formula & space group & system & functional & remark & result \\
\hline
diamond cubic Si & Fd-3m & N on Si's site, charge 0, spin 1/2, about C3v symmetry, nucleus: Si with 4 Si at 2.32 to 2.35 Å, 2.32 Å from the atom with the most spin, mean of 3 alike & PBEsol on HSE06 geometries & - & net spin on the atom (in its Voronoi cell) 0.027 electrons \\
monoclinic HfO₂ & - & point defect Co_Hf, charge -2, spin 3/2, about C1 symmetry, nucleus: Hf with 7 O at 1.97 to 2.29 Å, 3.84 Å from the atom with the most spin & r2SCAN on HSE06 geometries & - & net spin on the atom (in its Voronoi cell) 0.005 electrons \\
alpha-quartz SiO₂ & - & V_O–C_Si center, charge -1, spin 1/2, about C1 symmetry, nucleus: Si with 5 O at 1.64 to 1.88 Å, 2.79 Å from the atom with the most spin & DD-PBE0 on HSE06 geometries & - & net spin on the atom (in its Voronoi cell) 0.016 electrons \\
β-Si₃N₄ & - & point defect C_Si, charge -1, spin 1/2, about C1 symmetry, nucleus: Si with 4 N at 1.72 to 1.74 Å, 2.52 Å from the atom with the most spin & HSE06 & this charge is never the stable one & net spin on the atom (in its Voronoi cell) 0.034 electrons; net s spin on the atom (in its PAW sphere) 0.007 electrons; net p spin on the atom (in its PAW sphere) 0.009 electrons; net d spin on the atom (in its PAW sphere) 0.007 electrons \\
zincblende SiC & - & point defect O_C, 3C polytype, charge +1, spin 1/2, about Td symmetry, nucleus: C with 4 Si at 1.88 to 1.89 Å, 3.5 Å from the atom with the most spin, mean of 12 alike & r2SCAN on HSE06 geometries & the cell is far too small for this state & net spin on the atom (in its Voronoi cell) 0.002 electrons \\
sinoite (Si₂N₂O) & - & V_Si–F_O center, charge -2, spin 1/2, about C1 symmetry, nucleus: F with 1 Si at 1.58 Å, part of the defect, 3.0 Å from the atom with the most spin & PBEsol on HSE06 geometries & - & net spin on the atom (in its Voronoi cell) 0.001 electrons \\